The (010) surface of dibarium silicate (Ba2SiO4) in P21/m (5.7 Å film) was studied in HSE12s, where its computed band gap equals 4.58 eV.
A Sb-for-Bi substitution (Sb_Bi) in Sr2Ti2Bi2OF2 in Fmmm (1 in 8) was studied in r2SCAN, where its lattice constant a equals 5.808 Å, its lattice constant b equals 5.809 Å, its lattice constant c equals 21.57 Å, its mean distance from the doped site to its 4 nearest neighbours equals 2.882 Å and its change in volume per atom equals -0.476 %.
A Ga-for-vanadium substitution (Ga_V) in VSnS2Se2 in P-3m1 (1 in 4) was studied in r2SCAN+rVV10, where its density of states within about 0.4 eV of the Fermi level equals 0.313 states/eV per atom, its spin polarisation near the Fermi level equals 71.82 %, its net spin moment of the cell equals 2.236 μB and its largest spin moment on one atom equals 1.214 μB.
Within HLE16, a neutral Hg-on-Te antisite (site 6 of 6) in CdHg5Te6 in P1 (24-atom cell) (remark: doubtful) is found to have a computed widest gap near the Fermi level of 0.433 eV.